Simulation summary

Within r2SCAN+rVV10, rhombohedral H3OHgF3 (space group R3c, No. 161) is found to have a ρ_calc of 6.02 g/cm3, an energy above the lowest-energy combination of other phases of 24 meV per atom and a cohesive energy of 3.11 eV/atom.

The (111) surface of LaSnGe (space group Cmcm) (another cut) was studied in r2SCAN, where its surface energy equals 0.7 J/m2.

Within r2SCAN, In31TcO32 (space group P4mm) is found to have a B_0 of 94 GPa.

orthorhombic NiSc (space group Cmcm, No. 63) was studied in RPA on RPBE's orbitals, for r2SCAN's lowest face, where its γ_RPA equals 1.37 J/m2.

Within HSE06, Bi4Se5S (space group C2/m) is found to have a theoretical direct gap E_g^dir of 0.76 eV.

orthorhombic AlCd2Pt5Si7 (space group Imm2, No. 44) was studied in r2SCAN, where its E_f equals -0.5 eV/atom.

Mo3Se4 (space group R-3) was studied in r2SCAN+rVV10, where its rigidity modulus equals 20 GPa and its elastic modulus equals 53 GPa.

V(Br)× in trigonal Sr2Li4SbTe2Br (space group P3m1, No. 156) was studied in r2SCAN+rVV10, where its net magnetic moment of the vacancy supercell relative to the pristine supercell equals 0.00 μB.

the (112) tetragonal PtNi surface (space group I41/amd, No. 141) was studied in RPBE, where its H adsorption energy (RPBE) equals -0.32 eV, its O adsorption energy (RPBE) equals 0.89 eV and its difference in energy of adsorption (H minus O) at the GGA-RPBE level equals -1.22 eV.

orthorhombic CuCsS4 (space group P212121, No. 19) was studied in HSEsol, where its E_f equals -0.5 eV/atom.

Within r2SCAN, the (100) surface of Cs2Sr3Ti4O11F2 (space group Fmm2) is found to have a VBM depth below vacuum of 2.8 eV.

La2SnO2 (space group I4/mmm) was studied in r2SCAN+rVV10, where its mean atomic volume equals 24 Å³ per atom.

Within r2SCAN, the (010) surface of Zr3P2S2 (space group Cmmm) is found to have a r2SCAN E_ads(NH3, molecular) of -1.24 eV.

Within r2SCAN+rVV10, hexagonal Al4GaN5 (space group P63mc, No. 186) is found to have an E_f of -1.5 eV/atom.

Within r2SCAN, trigonal InHg3AsSF4 (space group P3m1, No. 156) is found to have a B_0 of 34 GPa.

trigonal LiSbTeO6 (space group P-31c, No. 163) was studied in r2SCAN, where its rigidity modulus equals 34 GPa and its elastic modulus equals 87 GPa.